Computed values

When niobium- and nitrogen-doped tetragonal ZrO2 (space group P42/nmc) with Nb on 6.25% of the cation sites and N on 3.12% of the anion sites (stress-free, one quasi-random Zr30Nb2O62N2 cell) is calculated with r2SCAN+rVV10 (remark: this method missed its lab check), the energy relative to the polar Pca21 phase is 22.0 meV per formula unit.
When the lithium-zinc pair (Li_Ga–Zn_Ga) in wurtzite gallium mononitride (charge -1, spin 1, about Cs symmetry, nucleus: Zn with 4 N at 2.00 to 2.03 Å, part of the defect, 3.29 Å from the atom with the most spin) is calculated with hybrid DFT (HSE06) (remark: the isotropic part lacks core polarization), the isotropic ⁶⁷Zn hyperfine coupling a is -12.2 MHz and the axial ⁶⁷Zn hyperfine coupling b (A∥ = a + 2b) is -1.71 MHz.
We ran B2GP-PLYP-D3(BJ)//ωB97X-D3(BJ) on the gas-phase dissociative electron attachment e⁻ + Co(EtCp)(OH) → Co(EtCp)⁻ + OH (remark: not checked against measurements) and found that its thermochemical threshold energy at 0 K is 3.16 eV.
When an In atom (bonded to 5 O; to 6 O without the defect; 2.98 Å from the defect) at interstitial H (charge -1; as H on metal; nearest metals In at 1.8 Å, In at 1.9 Å, Zn at 2.9 Å, In at 3.0 Å and In at 3.2 Å) in amorphous InZnO_x (In/Zn = 2/1) is calculated with DFT (r2SCAN) (remark: such values missed their lab check, which had only other elements; a learned potential made the glass; usually not the lowest form at this charge), the quadrupole coupling C_Q of ¹¹⁵In is -147 MHz and the field-gradient asymmetry η is 0.51.